Calculated properties

| crystal | symmetry | functional | G [GPa] | E-modulus [GPa] |
|---|---|---|---|---|
| orthorhombic LiCuFeO4 | Imma, orthorhombic | r²SCAN | 46 | 120 |
| cubic LaMn3Cr4O12 | Im-3, cubic | r²SCAN+U | 114 | 290 |